Simulation summary

Compound & Space group & Case & Method & Result \\
\hline
ordered SrGa$_{0.5}$Al$_{0.5}$ & R3m, rhombohedral & - & rVV10+SOC & N(E) within ~0.2 eV of E$_{F}$ 0.569 states/eV per atom \\
HfTi$_{2}$S$_{2}$Se$_{4}$ & P3m1, trigonal & - & DFT (LDA) & N(E) within ~0.2 eV of E$_{F}$ 0.239 states/eV per atom \\
Mg$_{2}$ScZn$_{6}$ & P6/mmm, hexagonal & - & DFT (r2SCAN) & N(E) within ~0.2 eV of E$_{F}$ 0.462 states/eV per atom \\
B2 VRu & - & -3% biaxial strain in the (111) plane & HISS & N(E) within ~0.2 eV of E$_{F}$ 0.847 states/eV per atom; average v$_{F}$ 5.334 10⁵ m/s; strain energy 7.891 meV/atom; mean biaxial stress (tension positive) -10.49 GPa \\
NiAu$_{8}$ & I4/mmm, tetragonal & - & HSE03 & N(E) within ~0.2 eV of E$_{F}$ 0.289 states/eV per atom \\
Ta$_{2}$Ru & I4/mmm, tetragonal & - & hybrid DFT (HSE06) & N(E) within ~0.2 eV of E$_{F}$ 0.599 states/eV per atom; average v$_{F}$ 4.755 10⁵ m/s \\
SrMgCu$_{2}$Si$_{2}$ & P$\bar{3}$m1, trigonal & - & BLYP+SOC & N(E) within ~0.2 eV of E$_{F}$ 0.420 states/eV per atom \\
SrLaAu$_{2}$P$_{2}$ & P$\bar{3}$m1, trigonal & -3.6% uniaxial strain along [11-20] & r2SCAN+rVV10+SOC & N(E) within ~0.2 eV of E$_{F}$ 0.328 states/eV per atom; strain energy 13.55 meV/atom; uniaxial stress (tension positive) -5.419 GPa \\
Sc$_{2}$TiN & Immm, orthorhombic & - & DFT (PBEsol) & N(E) within ~0.2 eV of E$_{F}$ 0.844 states/eV per atom; average v$_{F}$ 2.345 10⁵ m/s; Hill shear modulus 51.96 GPa; Hill-averaged Young's modulus 133.7 GPa; Poisson's ratio ν$_{H}$ in the Hill approximation 0.286; longitudinal acoustic velocity (polycrystalline average) 6.736 km/s \\
Ti$_{3}$Se$_{2}$ & I4/mmm, tetragonal & - & BEEF-vdW & N(E) within ~0.2 eV of E$_{F}$ 0.492 states/eV per atom; Hill shear modulus 32.34 GPa; Hill-averaged Young's modulus 78.15 GPa; stiffness matrix element C11 175.5 GPa; stiffness matrix element C12 73.38 GPa; stiffness matrix element C13 8.00 GPa \\
LaYAl$_{2}$In$_{2}$ & P$\bar{3}$m1, trigonal & on the lattice of LaYZn2In2 & hybrid DFT (HSE06) & N(E) within ~0.2 eV of E$_{F}$ 0.381 states/eV per atom \\
fluorite-type PtGa2 & Fm-3m & -1% uniaxial strain along [001] & hybrid DFT (HSE06) & N(E) within ~0.2 eV of E$_{F}$ 0.318 states/eV per atom; average v$_{F}$ 12.77 10⁵ m/s; strain energy 0.409 meV/atom; uniaxial stress (tension positive) -0.609 GPa \\
NbWSSe3 & P3m1 & -1.6% biaxial strain in the (0001) plane & BEEF-vdW & N(E) within ~0.2 eV of E$_{F}$ 0.541 states/eV per atom; strain energy 7.221 meV/atom; mean biaxial stress (tension positive) -3.199 GPa \\
TaMo2N3 & Amm2 & on the lattice of TaNb2N3 & DFT (r2SCAN) & N(E) within ~0.2 eV of E$_{F}$ 0.550 states/eV per atom; ħω_p (directional average) 4.923 eV; (ρλ)_avg over directions 9.155 10⁻¹⁶ Ω m² \\
HfSi & P63/mmc & - & hybrid DFT (HSE06) & N(E) within ~0.2 eV of E$_{F}$ 0.116 states/eV per atom \\
WRuCoNi & Pmmm & - & r2SCAN+rVV10 & N(E) within ~0.2 eV of E$_{F}$ 0.593 states/eV per atom; average v$_{F}$ 3.628 10⁵ m/s; spin polarisation of the electronic states near the Fermi level 20.52 %; maximum local spin moment 1.156 μ_B \\